- C-type Y2O3, substitutional arsenic impurity at the oxygen site, site fraction 1/24: DFT (PBEsol) (remark: doubtful) computed widest DOS gap near the Fermi level EF 1.410 eV [expt.: undoped Y2O3 (Ia-3): band gap = 5.6 eV (approximate)]
- orthorhombic Ge2 Si7 Sn1 (Imm2, no. 44), neutral silicon-on-tin antisite defect, simulation box of 50 atoms: r2SCAN+SOC computed widest DOS gap near the Fermi level EF 0.429 eV, computed E_LUMO − E_HOMO 0.429 eV